Simulation summary

cadmium tin selenide (CdSnSe2) in P-1, neutral Sn vacancy defect (v_{Sn}) (site 1 of 2), 24-atom cell, from the pure elements by DFT (r2SCAN) (remark: doubtful) => E_f 0.5 eV
12H-cadmium iodide in P-3m1, isolated sheet, 3 layers by rev-vdW-DF2 => electron affinity 4.3 eV
Sr-Mg-Cu compound SrMg3Cu in P21/m, (110) slab, 8.1 Å film by r2SCAN+rVV10 => electron work function 3.1 eV
Mg-La-Sc-In compound MgLaScIn in F-43m, neutral Mg vacancy defect (v_{Mg}), 32-atom cell by DFT-PBEsol => DOS within ~0.4 eV of EF 0.855 states/eV per atom
Ru-Co-Pt-Al compound RuCo2PtAl4 in Cmmm, neutral Co vacancy defect (v_{Co}), 32-atom cell, from the pure elements by SevenNet-0 (machine-learned potential) => E_f 1.0 eV
Y-Au-Ag-Ga compound Y2Au3AgGa4 in P-4m2, neutral Au vacancy defect (v_{Au}) (5-fold site), 30-atom cell by HISS => DOS within ~0.4 eV of EF 0.385 states/eV per atom
Ba2GaAl in R3m, Cu substituting for Ga, 1 in 7 by DFT-PBEsol => substitution energy E_sub 1.1 eV
Ta-Mo compound Ta6Mo in I4/mmm, Nb atom occupying a Ta lattice site (Nb_{Ta}) (site 2 of 3), 1 in 30 by DFT-PBEsol => substitution energy E_sub 0.0 eV
Fe-Co compound Fe6Co in R-3m by PBEsol+SOC => magnetic moment 2.2 μB per atom
tantalum niobium boride (Ta2NbB6) in P-31m by DFT (LDA) => DOS within ~0.4 eV of EF 0.320 states/eV per atom
Pd12CuSn6 in R-3, neutral Sn vacancy, 38-atom cell by DFT-PBEsol => DOS within ~0.4 eV of EF 0.385 states/eV per atom
MgSO4 (magnesium sulfate) in I-4, (100) slab, 13.1 Å film by HSEsol => VBM depth below vacuum 9.5 eV
β-arsenic telluride in R-3m, Cu atom occupying an As lattice site (Cu_{As}), 1 in 14 by r2SCAN+rVV10 => cell parameter a 4.018 Å, average distance from the dopant site to its 6 nearest neighbors 2.806 Å, ΔV_atom/V_atom -2.243 %
magnesium yttrium sulfide (MgY8S4) in I4/m, (101) slab, 11.0 Å film by hybrid DFT (HSE06) (remark: doubtful: it includes the strain energy of another functional's geometry) => E_surf 1.2 J/m^2
Zn2BeSe2Te in P3m1, neutral Zn vacancy defect (v_{Zn}) (next to 4 Se), 24-atom cell by hybrid DFT (HSE06) => computed max. energy gap near EF 2.492 eV, computed E_gap (HOMO-LUMO) 0.000 eV
calcium silver silicide (CaAg2Si2) in I4/mmm, neutral O interstitial (O_{i}), 25-atom cell, from the pure elements by DFT (r2SCAN) => E_f -2.3 eV
ZrSeHI in R3m by PET-MAD-S 1.6+D3(BJ) (machine-learned potential) => formation energy -1.2 eV atom⁻¹
La-Pd-Bi compound LaPdBi2 in P4/nmm, (100) slab, 9.3 Å film by DFT-PBEsol => E_surf 0.8 J/m^2
Ba-Hf-Au-Ga compound BaHfAu2Ga2 in P-6m2 by DFT-PBEsol => formation energy -0.6 eV atom⁻¹
YPtAg in Cmcm by hybrid DFT (HSE06) (remark: doubtful: it includes the strain energy of another functional's geometry) => formation energy -0.9 eV atom⁻¹
Cr-Ir compound CrIr in P4/mmm, (101) slab, 10.7 Å film by DFT (r2SCAN) => DOS within ~0.2 eV of EF 1.038 states/eV per atom, near-EF spin polarization 36.01 %, highest spin magnetic moment among all atomic sites 3.388 Bohr magnetons
Ta-W-Mo-Al compound TaWMo4Al2 in R-3m by EAM (force field) => elastic modulus C44 71.54 GPa, Poisson's ratio (Voigt–Reuss–Hill average) 0.316, aggregate compressional wave velocity VP 5.231 km s⁻¹, polycrystalline transverse sound velocity 2.716 km s⁻¹, Debye temperature from elastic constants 355.3 K
Cu3AsS4 in I-42m, Mn substituting for Cu (site 1 of 2), 1 in 12 by HSEsol => total spin magnetic moment of the cell 4.252 Bohr magnetons, highest spin magnetic moment among all atomic sites 4.311 Bohr magnetons
cesium palladium hydride (Cs2PdH2) in Pnnm by DFT (r2SCAN) => formation energy -0.3 eV atom⁻¹
Ti-Zn-Ga compound Ti12ZnGa3 in P4/mmm by HSE12s => DOS within ~0.4 eV of EF 0.821 states/eV per atom
hafnium nitride (Hf5N4) in R-3m by TM => DOS within ~0.2 eV of EF 0.477 states/eV per atom
Ca4Zn2N2BiSb in I4/mmm by DFT (r2SCAN) => computed band gap Eg 0.0 eV
C14 Cr2Ti, Pd atom occupying a Cr lattice site (Pd_{Cr}) (6-fold site), 1 in 24 by HSE12s => DOS within ~0.4 eV of EF 0.499 states/eV per atom
ε-InSe in P-6m2, Cr substituting for In (site 1 of 2), 6.25% Cr by vdW-DF-cx (remark: doubtful: the moment doesn't fit the electron count, so bands are partly filled on this k-mesh) => computed E_gap (HOMO-LUMO) 0.000 eV
Ag-Al compound Ag8Al in I4/mmm by DFT-PBEsol => V/N 16 Å3/atom
Pd-Ni-Zn compound PdNi2Zn3 in P4/mmm, (110) slab, 3.9 Å film by DFT (r2SCAN) (remark: doubtful) => DOS within ~0.2 eV of EF 0.462 states/eV per atom
hafnium zirconium carbide (Hf2Zr2C3) in P-1 by DFT (r2SCAN) => cell parameter a 3.314 Å, b 5.702 Å, unit-cell edge length c 5.733 Å